Simulation summary

With r2SCAN+SOC, we obtain for a two-dimensional crystal of Hf3TiS8 in R-3m, no. 166 (1-layer) an electron affinity χ of 5.51 eV.
Calculations on a neutral Ge-on-C antisite in SnSi4C2Ge3 in Cm (30-atom cell) with r2SCAN yield a DOS within ~0.4 eV of EF of 0.129 states/eV per atom.
Calculations on HfZrCoNi in Amm2, no. 38 with vdW-DF2 yield a calculated electronic band gap of 0.00 eV.
With PBEsol, we obtain for Cd substituting for In in Mg2Y3In in P-3m1 (16.7% Cd) a DOS within ~0.4 eV of EF of 0.892 states/eV per atom.
With r2SCAN, we obtain for Ti4GaSn in P-6m2, no. 187 a formation energy from the elements of -0.40 eV per atom.
With LDA, we obtain for Mo substituting for V (site 2 of 3) in Ba5V5O14 in P-3m1 (1 in 5) a DOS within ~0.4 eV of EF of 0.408 states/eV per atom, a spin polarisation of the electronic states near the Fermi level of 37.56 %, a net magnetic moment of the simulation cell (spin only) of 3.595 Bohr magnetons and a maximum local spin moment of 1.871 Bohr magnetons.
With HSE06, we obtain for a cadmium substitutional on gallium (CdGa) (site 3 of 3) in Ca2Zn3Ga4Si in C222, no. 21 (substituted fraction x = 1/12) a ΔE_sub of 0.49 eV.
With HSE06, we obtain for a (100)-oriented surface of Ca2ZrO4 in Pbam, no. 55 (11.4 Å thick film) an E_vac − E_VBM of 6.63 eV.
Calculations on a thin (110)-oriented layer of Sc2PtSn (around 9 Å in thickness, indices relative to the ordered structure's axes, outermost Sc exchanged for Hf) with r2SCAN yield a WF of 4.01 eV.
With PET-OMat-S (machine-learned potential), we obtain for the neutral selenium vacancy (VSe) (site 1 of 3) in a sheet of Zr2Se3Te (36-atom supercell, referenced to the pure elements) a formation energy of 2.41 eV.
With r2SCAN, we obtain for Al3As2Sb in Pmn21, no. 31 an average volume per atom of 24.9 Å3/atom.
Calculations on Fe3AlInSi3 in P-1, no. 2 with MS2 (remark: doubtful: it includes the strain energy of another functional's geometry) yield an E_mix (ref. Fe3Al2Si3 and Fe3In2Si3, both P-1) of -16.65 meV per atom.